{"compound": "Ir", "space_group": "Fm-3m", "system": "open step along [11-2] on the (111) surface, unreconstructed, one layer high, from the vicinal (132) surface with terraces 5.4 Å wide", "method": "RPBE on rescaled PBEsol geometries", "remark": "the same calculation in r2SCAN+rVV10 missed its lab check", "step formation energy E_step per unit cell along the step [meV]": 1218, "formation energy per unit length of step edge [meV/Å]": 255.8}
{"compound": "tungsten disilicide (WSi2)", "system": "ledge along [3-31] on the (110)-oriented surface, C11b structure, unreconstructed, one layer high, from the vicinal (4 3 -3) surface with terraces 7.9 Å wide", "method": "GGA-PBEsol", "remark": "the same calculation in r2SCAN+rVV10 missed its lab check", "step formation energy E_step per unit cell along the step [meV]": 1076, "formation energy per unit length of step edge [meV/Å]": 137.2}
{"compound": "nickel disilicide (NiSi2)", "system": "open [11-2] step on the (111) surface, fluorite structure, unreconstructed, terrace ending in a whole Si-Ni-Si layer, one layer high, from the vicinal (021) surface with terraces 3.8 Å wide, lowest-energy edge termination in PBEsol at midway chemical potentials, whose least coordinated atom is Si with 6 neighbours, with 1 more Si atom per period than the crystal and its terraces would have", "method": "RPBE on rescaled PBEsol geometries", "remark": "the same calculation in r2SCAN+rVV10 missed its lab check", "ledge energy per edge period with μ at the mean of its pure-element bounds [meV]": 1008, "formation energy per unit length of step edge (chemical potentials centered between the pure-element bounds) [meV/Å]": 150.4, "formation energy per step period at the chemical potential of elemental nickel [meV]": 1243, "formation energy per step period at the chemical potential of elemental silicon [meV]": 774}
{"compound": "Al", "space_group": "Fm-3m", "system": "step along [011] on the (100) surface, unreconstructed, one layer high, from the vicinal (11 -1 1) surface with terraces 15.6 Å wide", "method": "r2SCAN+rVV10 on rescaled PBEsol geometries", "remark": "this method missed its lab check; not converged with the slab's thickness or the k-mesh", "step formation energy E_step per unit cell along the step [meV]": 155, "formation energy per unit length of step edge [meV/Å]": 55.1}